Computed values

| Compound | Symmetry | Theory | Result |
|---|---|---|---|
| Ba2CuHgO4 | P4/mmm | HSE06 | electronic dielectric constant 4.17; index of refraction 2.04; birefringence Δn 0.107; reflectance in the transparent region below the gap 0.117; electronic polarisability 17.8 Å³ per formula unit |
| plutonium(III) phosphate monazite | - | r²SCAN and HSE06 | electronic dielectric constant 3.48; ionic dielectric constant 8.74; index of refraction 1.86; birefringence Δn 0.053; reflectance in the transparent region below the gap 0.091; electronic polarisability 7.98 Å³ per formula unit |